DFT results

| formula | symmetry | method | heat of formation [eV atom⁻¹] | expt. |
|---|---|---|---|---|
| ErBr3 | C2/m | r2SCAN+rVV10 | -2.13 | ErBr3 (R-3): formation enthalpy -205 kcal/mol (298 K) |
| tetragonal Ca<sub>2</sub>NiRh<sub>4</sub>Sb<sub>3</sub> | #115 | r2SCAN | -0.64 | - |
| orthorhombic LaRu<sub>2</sub>AsN | #63 | r2SCAN | -0.76 | - |
| monoclinic Co<sub>2</sub>Ni<sub>3</sub> | #12 | r2SCAN | 0.09 | - |
| Cs2OsCl6 | I4/mmm | r2SCAN+rVV10 | -1.56 | - |
| SrRh5As2 | Immm | r2SCAN | -0.56 | - |
| monoclinic Nb<sub>4</sub>V<sub>2</sub>Si<sub>3</sub>C<sub>3</sub> | #15 | r2SCAN | -0.59 | - |
| K2YBiTe4 | P2/m | r2SCAN+rVV10 | -1.19 | - |
| ZrNiIrGa | I-4m2 | r2SCAN | -0.66 | - |
| rhombohedral MgPd<sub>4</sub>Sn<sub>2</sub> | #166 | r2SCAN | -0.52 | - |
| monoclinic CsRbCuAs | #11 | r2SCAN+rVV10 | -0.43 | - |
| monoclinic La<sub>4</sub>GeAs<sub>2</sub>Se | #10 | r2SCAN+rVV10 | -1.76 | - |